Simulation summary

Q: What does r2SCAN+rVV10 give for Mo2Te8TiW (space group #25)?
A: The average volume per atom is 26.1 Å³ per atom.